Calculated properties

mBEEF run on ScCu2AlGa2 (space group Cccm) (remark: doubtful: it includes the strain energy of another functional's geometry) finished: enthalpy of formation = -0.40 eV/atom
PBEsol run on tetragonal AlCuNi2Te4 (space group I-4) finished: enthalpy of formation = -0.13 eV/atom
LDA run on monoclinic Ag3Hg2In3Se4Te4 (space group P2) (remark: doubtful: it includes the strain energy of another functional's geometry) finished: enthalpy of formation = -0.22 eV/atom
HSE06 run on tetragonal AgAlGa5Sr (space group P4mm) finished: enthalpy of formation = -0.24 eV/atom
r2SCAN+rVV10 run on tetragonal AgRuScY (space group P4mm) (remark: doubtful: it includes the strain energy of another functional's geometry) finished: enthalpy of formation = -0.46 eV/atom
BEEF-vdW run on orthorhombic Ga5NiPdSr (space group Imm2) (remark: doubtful: it includes the strain energy of another functional's geometry) finished: enthalpy of formation = -0.44 eV/atom
r2SCAN run on orthorhombic La5NiTe2 (space group Pbam) finished: enthalpy of formation = -0.98 eV/atom
BEEF-vdW run on triclinic CuF12V2 (space group P-1) (remark: doubtful: it includes the strain energy of another functional's geometry) finished: enthalpy of formation = -2.52 eV/atom
r2SCAN run on Ta2WGe6 (space group C222) finished: enthalpy of formation = -0.06 eV/atom
r2SCAN+D3(BJ)-ATM+SOC run on tetragonal AlPd8 (space group I4/mmm) (remark: doubtful: it includes the strain energy of another functional's geometry) finished: enthalpy of formation = -0.31 eV/atom
PBEsol run on rhombohedral Mg3O2Se4Zn3 (space group R32) finished: enthalpy of formation = -0.94 eV/atom
LDA run on rhombohedral HfS3Se3Sn2 (space group R3), isolated sheet, 1-layer (remark: doubtful: it includes the strain energy of another functional's geometry) finished: enthalpy of formation = -0.67 eV/atom
PBEsol run on SrCaNiZn (space group R3m) finished: enthalpy of formation = -0.16 eV/atom
vdW-DF-cx run on ScAg3As2O8 (space group C2/m) finished: enthalpy of formation = -1.37 eV/atom
r2SCAN+rVV10 run on orthorhombic CuNi2Sn (space group Pmmm) finished: enthalpy of formation = -0.08 eV/atom
MS1 run on monoclinic GePt10Si4 (space group C2/m) (remark: doubtful: it includes the strain energy of another functional's geometry) finished: enthalpy of formation = -0.67 eV/atom
MS1 run on triclinic CoCu4S7SiSn (space group P1) (remark: not the ground state; doubtful: it includes the strain energy of another functional's geometry) finished: enthalpy of formation = -0.39 eV/atom
LDA run on monoclinic MoSTe3W (space group P21/m), isolated sheet, 1-layer (remark: doubtful: it includes the strain energy of another functional's geometry) finished: enthalpy of formation = -0.26 eV/atom
vdW-DF-cx run on monoclinic AgNi3Pt2Rh3 (space group Cm) (remark: doubtful: it includes the strain energy of another functional's geometry) finished: enthalpy of formation = 0.10 eV/atom
vdW-DF run on monoclinic Ca2GeSnSr4Te8 (space group C2/m) (remark: doubtful: it includes the strain energy of another functional's geometry) finished: enthalpy of formation = -1.44 eV/atom
optB86b-vdW run on monoclinic AlCoMn2Sc2 (space group C2/m) (remark: doubtful: it includes the strain energy of another functional's geometry) finished: enthalpy of formation = -0.30 eV/atom
PET-OMat-S (machine-learned potential) run on tetragonal CoGe2NiSc (space group I-4m2) finished: enthalpy of formation = -0.53 eV/atom
r2SCAN+D4 run on orthorhombic CdMg2S2Se (space group Cmc21) (remark: doubtful: it includes the strain energy of another functional's geometry) finished: enthalpy of formation = -1.37 eV/atom
vdW-DF3-opt1 run on monoclinic Al2GaIr2La2 (space group C2/m) finished: enthalpy of formation = -0.76 eV/atom
LDA run on monoclinic In2Se4Te4Zn5 (space group C2) (remark: doubtful: it includes the strain energy of another functional's geometry) finished: enthalpy of formation = -0.38 eV/atom
PBEsol run on triclinic BaBiClI5Li (space group P1) finished: enthalpy of formation = -1.32 eV/atom
PBEsol run on tetragonal Ge3Nb4W (space group I4/mcm) finished: enthalpy of formation = -0.47 eV/atom
HSE06 run on Sr4Ca6PdIr3 (space group P1) (remark: doubtful: it includes the strain energy of another functional's geometry) finished: enthalpy of formation = -0.27 eV/atom
HSE06 run on tetragonal Ag4Au (space group I4/mmm) (remark: doubtful: it includes the strain energy of another functional's geometry) finished: enthalpy of formation = -0.02 eV/atom
MS-B86bl run on tetragonal FeInTi2 (space group P4/mmm) (remark: doubtful: it includes the strain energy of another functional's geometry) finished: enthalpy of formation = -0.25 eV/atom
r2SCAN run on BeCd3S2Te2 (space group R3m) finished: enthalpy of formation = -0.65 eV/atom
PET-OMat-S (machine-learned potential) run on monoclinic Ca4Cu3NiSi8 (space group C2/m) finished: enthalpy of formation = -0.33 eV/atom